Task: estimate the CCSD(T)//ωB97X-D3(BJ) result for the gas-phase dissociative ionization e⁻ + PH2Et → PHEt + H⁺ + 2 e⁻ (remark: not checked against measurements).
Answer: thermochemical threshold E_th(0 K) 17.05 eV